O_i defect in amorphous In-Zn oxide, cation ratio In:Zn = 5:1, charge state -1, O–In bond lengths 2.10, 2.17 and 2.29 Å by r2SCAN (remark: a learned potential made the glass; a lower form of another sort isn't counted) → Bader partial charge on that oxygen -0.87 e
interstitial O in non-crystalline InGaZnO4, charge -1, with O bonded to Ga at 1.96 Å, Zn at 1.97 Å, Zn at 2.11 Å, In at 2.13 Å by r2SCAN (remark: a learned potential made the glass) → Bader partial charge on that oxygen -1.16 e